Relaxed structures from a DFT study of the gas-phase ligand exchange Zr(CH3)Cl3 + Al(CH3)3 → Zr(CH3)2Cl2 + Al(CH3)2Cl

They can include metastable forms and fragments. Learned potentials proposed many of the starting structures.

The products' complex (1 Al, 4 C, 3 Cl, 12 H and 1 Zr atoms, singlet), relaxed in ωB97X-D3(BJ):
21
pbc="F F F"
Zr 1.101 -0.535 -1.163
C 0.566 -2.31 -2.322
H -0.393 -2.177 -2.854
H 1.345 -2.56 -3.061
H 0.449 -3.163 -1.629
Cl -1.034 -1.056 0.234
Cl -0.081 1.73 -1.175
Cl 2.754 0.335 -2.588
Al -1.308 1.162 0.686
C -3.157 1.657 0.381
H -3.521 1.29 -0.592
H -3.818 1.243 1.161
H -3.285 2.753 0.392
C 2.402 -1.138 0.482
H 3.074 -1.926 0.091
H 1.856 -1.542 1.35
H 3.035 -0.298 0.815
C -0.174 1.57 2.209
H -0.065 2.658 2.353
H -0.587 1.155 3.144
H 0.84 1.152 2.089

The products' complex (1 Al, 4 C, 3 Cl, 12 H and 1 Zr atoms, singlet), relaxed in ωB97X-D3(BJ):
21
pbc="F F F"
Zr -0.006 -0.865 1.405
C -0.859 -2.766 0.717
H -1.047 -2.847 -0.364
H -0.147 -3.56 1.004
H -1.806 -2.948 1.259
Cl -1.679 0.082 2.761
Cl 1.562 -1.61 2.983
Cl 1.696 -1.165 -0.591
Al 0.52 0.738 -0.803
C 0.925 1.865 -2.323
H 0.624 1.388 -3.27
H 0.399 2.832 -2.26
H 2.005 2.08 -2.391
C -1.356 0.039 -0.687
H -1.99 -0.474 0.054
H -1.477 -0.544 -1.616
H -1.868 1.01 -0.828
C 0.985 1.468 1.037
H 1.432 1.043 1.953
H 1.845 2.017 0.605
H 0.244 2.218 1.355
